First-principles data

amorphous indium-gallium oxide (1:2 In:Ga), Ga atom (bonded to 5 O at 1.82 to 2.31 Å), melt-quench model no. 3, without defects by LAK on r2SCAN geometries (remark: such values missed their lab check; a learned potential made the glass) → gallium-71 quadrupolar coupling C_Q -29.1 MHz
single Ni adatom at a triangular-microfacet step edge (B step) on the (111) face of Au by transition-state theory on RPBE with r2SCAN+rVV10's prefactor (remark: the same calculation in r2SCAN+rVV10 missed its lab check on barriers; the adatom is metastable, as it's lower once it enters or rearranges the surface; the prefactor is assumed, and may be tenfold off; only a scale, as the barrier is under 3 kT) → step-edge exchange rate per path for adatom descent at 250 °C 1e+11 s⁻¹, step-edge exchange rate per path for adatom descent at 400 °C 1.9e+11 s⁻¹
diamond cubic Si (Fd-3m), N on Si's site next to interstitial O, net spin 1 μB at charge 0 and 0 μB at charge -1 by r2SCAN + one-dimensional multiphonon theory with HSE06 coupling (remark: such values missed their lab check badly, and real capture can be far faster) → electron capture cross section by direct multiphonon emission at room temperature for the defect in charge state 0 6.1e-15 cm²
GeO2 in non-crystalline form, one He atom, at one cell's bottleneck, in a ring of 8 Ge and 8 O atoms, centred 2.24 Å from the nearest atom of the undisturbed glass, closest contact He to O 2.38 Å, at the transition state by r2SCAN+rVV10 (remark: a learned potential made the glass) → net Bader charge of the helium atom -0.02 e, maximum host-atom displacement 0.15 angstrom, strain energy E_strain of the host glass 0.03 eV